Calculated properties

DD-PBE0 on HSE06 geometries run on monoclinic HfO₂ (space group P2₁/c), Sn_Hf-Liᵢ pair, charge 0, spin 1/2, about C1 symmetry, nucleus: Hf with 7 O at 2.03 to 2.27 Å, 3.94 Å from the atom with the most spin (remark: this charge is never the stable one; the isotropic part lacks core polarization) finished: isotropic ¹⁷⁷Hf hyperfine coupling a = 10.6 MHz, axial ¹⁷⁷Hf hyperfine coupling b (A∥ = a + 2b) = 0.81 MHz
PBEsol on HSE06 geometries run on HfSiO4 (space group I41/amd), Co on Hf's site, charge +1, spin 3, about C1 symmetry, nucleus: Hf with 8 O at 2.07 to 2.28 Å, 3.87 Å from the atom with the most spin (remark: hardly checked against measurements for such a metal; a lower, rearranged state exists; the ground state is unsure; the isotropic part lacks core polarization) finished: isotropic ¹⁷⁷Hf hyperfine coupling a = -2.27 MHz, axial ¹⁷⁷Hf hyperfine coupling b (A∥ = a + 2b) = -0.09 MHz
PBEsol on HSE06 geometries run on HfO₄Zr (space group Pc), F_O-N_O pair, polar orthorhombic phase, Hf and Zr in alternate (001) planes, charge +1, spin 1/2, on the O site with 1 Hf and 2 Zr at a mean 2.11 Å and the O site with 2 Hf and 1 Zr at a mean 2.11 Å, about C1 symmetry, nucleus: Hf with 5 O at 2.04 to 2.20 Å, 1 N at 2.17 Å and 1 F at 2.31 Å, 2.17 Å from the atom with the most spin (remark: this charge is never the stable one; the isotropic part lacks core polarization) finished: isotropic ¹⁷⁷Hf hyperfine coupling a = -14.0 MHz, axial ¹⁷⁷Hf hyperfine coupling b (A∥ = a + 2b) = -0.58 MHz
DD-PBE0 on HSE06 geometries run on theta-Al₂O₃, F_O-Hf_Al pair, charge -1, spin 1/2, on the O site with 3 Al at a mean 1.83 Å and the Al site with 6 O at a mean 1.93 Å, about C1 symmetry, nucleus: Hf with 5 O at 2.07 to 2.38 Å and 1 F at 2.20 Å, part of the defect and with the most spin (remark: hardly checked against measurements for such a metal; the orbital term is left out, and may be large; the isotropic part lacks core polarization) finished: isotropic ¹⁷⁷Hf hyperfine coupling a = 26.5 MHz, axial ¹⁷⁷Hf hyperfine coupling b (A∥ = a + 2b) = -15.2 MHz
r²SCAN on HSE06 geometries run on β-Si3N4 (space group P63/m), C on Si's site next to Hf on Si's site, charge -3, spin 1/2, about C1 symmetry, nucleus: Hf with 5 N at 2.03 to 2.32 Å, part of the defect, 3.17 Å from the atom with the most spin (remark: the isotropic part lacks core polarization) finished: isotropic ¹⁷⁷Hf hyperfine coupling a = -2.89 MHz, axial ¹⁷⁷Hf hyperfine coupling b (A∥ = a + 2b) = 5.84 MHz
PBEsol on HSE06 geometries run on w-AlN, Hf_Al-V_Al pair, charge +1, spin 3/2, about Cs symmetry, nucleus: Hf with 4 N at 1.96 to 2.07 Å, part of the defect, 4.47 Å from the atom with the most spin (remark: the ground state is unsure; the isotropic part lacks core polarization) finished: isotropic ¹⁷⁷Hf hyperfine coupling a = -2.97 MHz, axial ¹⁷⁷Hf hyperfine coupling b (A∥ = a + 2b) = 0.70 MHz